RuNiSi4 in R-3m by PW91 => density of electronic states g(E) within roughly 0.2 eV on either side of the Fermi level 0.348 states/eV per atom
WHfS3Se, nanosheet by GGA-PBE => density of electronic states g(E) within roughly 0.2 eV on either side of the Fermi level 0.539 states/eV per atom